hexagonal In2S4Zn (P6_3mc), atomically thin sheet, 1 layer by r²SCAN+D3(BJ) (remark: doubtful) => work function 6.7 eV
BCo (100) surface (Pnma), 10.2 Å film by PBE => work function 4.4 eV
N2NbTi (11-20) surface (P3m1), 4.8 Å film by PBE => work function 3.5 eV
SiC (P63/mmc), (10-10) surface, 12.4 Å film by SCAN => work function 6.1 eV; vs measured: SiC (alpha, P63mc): work function 4.6 eV (300 K)